DFT results

[TM] Al2C3Hf8N3 (P-3m1, no. 164), phosphorus incorporated on the nitrogen sublattice (site 2 of 2), 1 in every 9 substituted: D(E) averaged from about 0.4 eV below to about 0.4 eV above EF = 0.264 states/eV per atom
[GGA-PBEsol] AgAlS2O8 (C2/m) (remark: doubtful): directional harmonic mean hole mass ⟨1/mh*⟩⁻¹ = 3.354 m_e
[DFT-LDA] LaTi2Ga4 (I4/mmm), (101) surface, 12.7 Å film: D(E) averaged from about 0.2 eV below to about 0.2 eV above EF = 1.021 states/eV per atom
[MACE-MPA-0 (machine-learned potential)] β-Ba2O4Ti, rhodium incorporated on the titanium sublattice, 1 in every 4 substituted: ΔE_sub = 8.73 eV
[r2SCAN meta-GGA] Ni2CuIn2 (P-3m1), Co substituting for Cu, 1 in 6: ΔE_sub = 0.21 eV
[GGA-PBEsol] Rh5Ni (P4/mmm) (remark: without LO-TO splitting): highest optical phonon frequency at Γ = 257 1/cm
[MACE-MPA-0 (machine-learned potential)] Zr5In (Cmmm), (100) surface, 4.4 Å film: E_surf = 1.37 J/m^2
[r2SCAN meta-GGA] AlBa2Sn3Zn4 (C222, no. 21), nickel incorporated on the zinc sublattice (site 2 of 3), 1 in every 12 substituted: D(E) averaged from about 0.4 eV below to about 0.4 eV above EF = 0.344 states/eV per atom
[r2SCAN meta-GGA] AsIn7Sb6 (I-4m2, no. 119), neutral arsenic-on-indium antisite defect (site 2 of 4), calculated in a cell of 28 atoms: mean outward relaxation of the nearest neighbours around the defect = -0.024 Å, maximum displacement of a host atom from its unrelaxed position = 0.026 Å
[SG4] Ge5Si6Sn5 (P3m1, no. 156), neutral tin self-interstitial, 48-atom supercell, referenced to the pure elements (remark: doubtful: it includes the strain energy of another functional's geometry): ΔEf = 0.71 eV
[GGA-PBEsol] UNi4Zn (F-43m), neutral U vacancy, 24-atom cell: D(E) averaged from about 0.4 eV below to about 0.4 eV above EF = 1.092 states/eV per atom
[HSE06 hybrid DFT] AcBeGeH (P3m1, no. 156), neutral vacant hydrogen site, calculated in a cell of 36 atoms (remark: doubtful: the moment doesn't fit the electron count, so bands are partly filled on this k-mesh): calculated gap between the highest occupied and lowest unoccupied levels = 0.000 eV, net spin magnetic moment per cell = 0.750 μB, largest local spin magnetic moment μ_spin = 0.045 μB
[DFT-LDA] NiTe (R3m, no. 160), sulfur incorporated on the tellurium sublattice, 1 in every 15 substituted: D(E) averaged from about 0.4 eV below to about 0.4 eV above EF = 0.582 states/eV per atom
[rVV10] AlSbSe4 (C2/m, no. 12), neutral vacant antimony site, calculated in a cell of 36 atoms: D(E) averaged from about 0.4 eV below to about 0.4 eV above EF = 0.288 states/eV per atom
[r²SCAN+SOC] GeSiSn2 (P63mc, no. 186): D(E) averaged from about 0.4 eV below to about 0.4 eV above EF = 0.190 states/eV per atom
[rMS-RPBEl] Ge3Ir4ScSr2 (P-4m2, no. 115), neutral scandium-on-iridium antisite defect (site 1 of 3), 30-atom supercell, referenced to the pure elements (remark: doubtful: it includes the strain energy of another functional's geometry): ΔEf = 0.61 eV
[HSE06 hybrid DFT] CaS2Y (R-3m, no. 166), tantalum incorporated on the calcium sublattice, 1 in every 7 substituted: D(E) averaged from about 0.4 eV below to about 0.4 eV above EF = 0.261 states/eV per atom
[HSE06 hybrid DFT] GaNNb2 (P63/mmc, no. 194) (remark: doubtful: it includes the strain energy of another functional's geometry): enthalpy of formation = -0.77 eV per atom
[PET-OMat-S (machine-learned potential)] Ag3La4Sn (I4/mmm, no. 139): enthalpy of formation = -0.41 eV per atom
[HSE06 hybrid DFT] NiO5Ti2(001) surface (Cmcm, no. 63), film thickness 14.8 Å: average nearest-neighbor distance = 1.847 Å, film thickness (nucleus to nucleus) = 13.83 Å, smallest interatomic separation = 1.659 Å
[SOGGA] PSb (P-1, no. 2), neutral phosphorus self-interstitial, 36-atom host supercell, Sb-rich regime (remark: doubtful: it includes the strain energy of another functional's geometry): ΔEf = 0.24 eV
[DFT-LDA] In2Ir3V (P4/mmm, no. 123): D(E) averaged from about 0.2 eV below to about 0.2 eV above EF = 0.714 states/eV per atom
[r²SCAN+D3(BJ)] In3GaSe4 (P3m1), I substituting for Se (site 2 of 4), 6.25% I: lattice constant a = 3.978 Å, c lattice constant = 16.80 Å, doped-site bond distance d_avg, averaged over the 3 nearest neighbours = 2.959 Å, lattice volume change on a per-atom basis = 1.814 %
[GGA-PBEsol] Hg4SrZn3O8 (R-3m): second-order elastic constant C33 = 326.9 GPa, second-order elastic constant C44 = 3.33 GPa, maximum zone-centre vibrational frequency of the computational cell = 651.6 1/cm, ΔE_mix vs. R-3m HgZnO2 and R-3m HgSrO2 = 57.00 meV/atom, Poisson's ratio (Voigt–Reuss–Hill average) = 0.407